Simulation summary

When an O atom (bonded to 1 In and 3 Zn at 1.97 to 2.13 Å) in InGaZnO₄ in the amorphous phase (defect-free, quenched sample 5) is calculated with LAK on r2SCAN geometries (remark: such values missed their lab check; a learned potential made the glass), the quadrupole coupling C_Q of ¹⁷O is 0.86 MHz.
We ran HSE06 on r2SCAN geometries on an O atom (bonded to 3 In and 1 Zn; 3.86 Å from the defect) at interstitial H (charge -1; as H on metal; nearest metals In at 1.7 Å, In at 3.1 Å, In at 3.3 Å, Ga at 3.6 Å and Zn at 3.7 Å) in amorphous InGaZnO_x (In/Ga/Zn molar ratio 3/1/2) (remark: such values missed their lab check; a learned potential made the glass; usually not the lowest form at this charge) and found that its quadrupole coupling C_Q of ¹⁷O is -3.63 MHz.
When an O atom (bonded to 4 In; 2.61 Å from the defect) at an O vacancy holding two H (charge 0; as two H on metals; the missing O was bonded to 4 In; nearest metals In at 2.1 Å, In at 2.2 Å, In at 2.3 Å, In at 2.3 Å and In at 3.4 Å) in amorphous InGaZnO_x (In/Ga/Zn molar ratio 10/1/1) is calculated with DFT-r2SCAN (remark: such values missed their lab check; a learned potential made the glass; the sign means little, as η is near 1), the quadrupole coupling C_Q of ¹⁷O is -2.23 MHz and the field-gradient asymmetry η is 0.90.
When an O atom (bonded to 2 In, 1 Ga and 1 Zn; 2.87 Å from the defect) at interstitial H (charge -1; as a hydroxyl; nearest metals Ga at 2.3 Å, Zn at 2.4 Å, Zn at 2.5 Å, Zn at 2.5 Å and In at 3.1 Å) in amorphous InGaZnO_x (In/Ga/Zn molar ratio 1/1/2) is calculated with HSE06 on r2SCAN geometries (remark: such values missed their lab check; a learned potential made the glass; it may ionize in a larger cell; metals trap two of the electrons, and in HSE06 such forms are almost never as stable as charge +1), the quadrupole coupling C_Q of ¹⁷O is 1.75 MHz.
We ran HSE06 on r2SCAN geometries on an O atom (bonded to 3 In and 1 Ga; 2.84 Å from the defect) at interstitial H (charge -1; as H on metal; nearest metals In at 1.7 Å, In at 2.1 Å, In at 3.1 Å, Ga at 3.2 Å and Ga at 3.4 Å) in amorphous InGaZnO_x (In/Ga/Zn molar ratio 4/1/1) (remark: such values missed their lab check; a learned potential made the glass; usually not the lowest form at this charge) and found that its quadrupole coupling C_Q of ¹⁷O is -2.64 MHz.
When an O atom (bonded to 1 Ga and 3 Zn; 3.92 Å from the defect) at interstitial H (charge +1; as a hydroxyl; nearest metals Zn at 2.3 Å, Zn at 2.3 Å, In at 2.6 Å, Ga at 2.8 Å and In at 3.0 Å) in amorphous InGaZnO_x (In/Ga/Zn molar ratio 2/1/1) is calculated with HSE06 on r2SCAN geometries (remark: such values missed their lab check; a learned potential made the glass), the quadrupole coupling C_Q of ¹⁷O is -2.80 MHz.
We ran DFT-r2SCAN on an O atom (bonded to 2 In and 1 Zn; 2.59 Å from the defect) at interstitial H (charge -1; as H on metal; nearest metals Zn at 1.7 Å, In at 2.0 Å, In at 2.6 Å, Zn at 3.0 Å and Ga at 3.1 Å) in amorphous InGaZnO_x (In/Ga/Zn molar ratio 5/1/6) (remark: such values missed their lab check; a learned potential made the glass; usually not the lowest form at this charge; the sign means little, as η is near 1) and found that its quadrupole coupling C_Q of ¹⁷O is 3.04 MHz and its field-gradient asymmetry η is 0.94.
When an O atom (bonded to 2 In and 2 Zn; 3.24 Å from the defect) at an O vacancy (charge 0; the missing O was bonded to 2 In and 2 Zn; nearest metals In at 1.4 Å, Zn at 2.1 Å, In at 2.7 Å, Zn at 3.2 Å and Zn at 3.3 Å) in amorphous In-Zn mixed oxide with a molar In-to-Zn ratio of 1:3 is calculated with DFT-r2SCAN (remark: such values missed their lab check; a learned potential made the glass; includes a lasting rearrangement of the glass), the quadrupole coupling C_Q of ¹⁷O is -2.81 MHz and the field-gradient asymmetry η is 0.56.